DFT results

At the r2SCAN with the gap of VASP's r2SCAN, with independent particles level, nitratine (NaNO$_3$) (gap: own, wavelength: 211, period: 109, width: 33, height: 164) shows a film refractive index at 211 nm of 1.80 and a film extinction coefficient at 211 nm of 1.21.